First-principles data

SiH2F2* → SiHF2* + H* on Si-terminated ZrSi2(021) (c < a < b)
functional: r2SCAN+rVV10//rev-vdW-DF2
remark: not checked against measurements
ΔEr (each adsorbed species calculated separately): -1.29 eV

AlI3* + NiCl2* → AlClI3* + NiCl* on NiAl(100) (Al termination)
functional: RPBE//rev-vdW-DF2
remark: this method puts whole depositions too far uphill; an adsorbate has partly split
ΔEr (each adsorbed species calculated separately): -0.16 eV

reaction HfCp2Cl* → HfCp2* + Cl* on Si-terminated HfSi(210) (axes b < c < a)
functional: RPBE//rev-vdW-DF2
remark: this method puts whole depositions too far uphill
ΔEr (each adsorbed species calculated separately): 0.47 eV

amorphous InGaZnO4, reaction Zn-O + CH3OH → Zn-OCH3 + H-O of one molecule with one Zn-O bond, lowest found in a search over such bonds
functional: PBE0-D3(BJ) on r2SCAN+rVV10 geometries
remark: the same calculation in r2SCAN+rVV10 missed its lab check on reaction energies; a learned potential made the glass; the search is unsure in glasses with a metal; the attacked bond doesn't fully break
reaction energy relative to the gas-phase molecule and the pristine glass (negative = exothermic): 0.31 eV

reaction Hf(CH3O)(MeCp)2(CH3)(NH)* + H* → Hf(CH3O)(MeCp)2(NH)* + CH4* on Hf/N-terminated HfN(100)
functional: RPBE//rev-vdW-DF2
remark: this method puts whole depositions too far uphill
ΔEr (each adsorbed species calculated separately): -0.21 eV

Al(CH3)Cl2(a) → AlCl2(a) + CH3(a) on the cobalt (0001) surface
functional: RPBE//rev-vdW-DF2
remark: this method puts whole depositions too far uphill; a bond is so stretched that an adsorbate may be little more than its pieces
ΔEr (each adsorbed species calculated separately): 0.04 eV

β-Si3N4(0001) with a NH2 coverage of 6.0 nm⁻² and a NH coverage of 6.0 nm⁻², etch step (*N)2Si(OH)2 + H3PO4(g) → (*N)Si(OH)2(OPO(OH)2)···*NH (H3PO4 adding across the Si-N back bond; once the site has reacted with 1 H2O; the site also has a dative bond to *NH2), lateral cell area of 1.50 nm²
functional: r2SCAN+rVV10
remark: not checked against measurements
reaction energy relative to the separated reactants: -0.76 eV

H2O2* → 2 OH* step on Ir(111) bearing an adlayer of 7.8 CO/nm², simulation cell of 1.03 nm² in the surface plane
functional: optB88-vdW//rev-vdW-DF2
remark: not checked against measurements
ΔEr (each adsorbed species calculated separately): -2.16 eV

dissociation of adsorbed CHCHCHCHCH into adsorbed CHCHCCHCH and H on Rh(100)
functional: rev-vdW-DF2
remark: not checked against measurements
ΔEr (each adsorbed species calculated separately): -0.42 eV

CH3OH(ads) → CH3O(ads) + H(ads) on Ru(0001) at a C2H5 precoverage of 5.9 nm⁻², simulation cell of 1.02 nm² in the surface plane
functional: RPBE//rev-vdW-DF2
remark: not checked against measurements
ΔEr (each adsorbed species calculated separately): 0.39 eV

α-cristobalite SiO2(101) with 4.9 single silanols per nm², reaction O-Hf(NEt2)3* + H → O-Hf(NEt2)2* + HNEt2 (ligand's removal by a hydrogen atom; following O-H* + Hf(NEt2)4 → O-Hf(NEt2)3* + HNEt2; the grafted Hf is bonded to one O and one OH of the surface), 1.63 nm² cell
functional: r2SCAN+rVV10
remark: not checked against measurements
reaction energy from separated reactants to separated products: 0.04 eV
E_rxn with the gaseous product still adsorbed, relative to the separated reactants: -0.62 eV
ΔE_des of the gaseous product: 0.66 eV

otherwise H-covered Si(110), reaction GeCl3* + H* → GeCl2* + HCl(g) (elimination from an adsorbed fragment; the group's Cl leaves with the other site's H, and its Ge atom bonds to that site) at two bonded surface atoms (Ge-GeCl3 and Ge-H), 1.25 nm² cell
functional: HSE06-D3(BJ)//r2SCAN+rVV10 with a CCSD(T) cluster correction
remark: not checked against measurements
reaction energy ΔE with the products at infinite separation: 2.11 eV
reaction energy to the bound products, pre-desorption: 1.88 eV
energy required to desorb the gaseous product: 0.23 eV

surface reaction SiH2Cl2_ad → SiH2Cl_ad + Cl_ad on Si-terminated WSi2(112) (tetragonal phase) in the presence of 18.5 coadsorbed W per nm², simulation cell of 1.24 nm² in the surface plane
functional: RPBE//rev-vdW-DF2
remark: not checked against measurements; the surface itself rearranges; an adsorbed state may be short-lived; it may split as it lands; the layer is metastable
ΔEr (each adsorbed species calculated separately): -1.27 eV

bare Cu2O(111), reaction WF6 → WF5* + F* (dissociative adsorption), 1.24 nm² cell
functional: r2SCAN+rVV10
remark: not checked against measurements; other bonds change too
reaction energy ΔE (separated reactants → product): -1.47 eV

reaction Ti(CH3)2(Cp)* → Ti(CH3)(Cp)* + CH3* on Si/Ti-terminated Ti5Si3(0001)
functional: r2SCAN+rVV10//rev-vdW-DF2
remark: this method puts whole depositions too far uphill; run without spin, with rev-vdW-DF2's change with spin added; the program warned about an electronic state
ΔEr (each adsorbed species calculated separately): -0.93 eV

the reaction SiH3CH3* → SiH2CH3* + H* on Si-terminated MnP-type RhSi(011) (axes b < a < c) precovered with 12.6 Si per nm², 1.58 nm² cell
functional: optB88-vdW//rev-vdW-DF2
remark: not checked against measurements; the search may have missed a lower arrangement of the layer
ΔEr (each adsorbed species calculated separately): -0.72 eV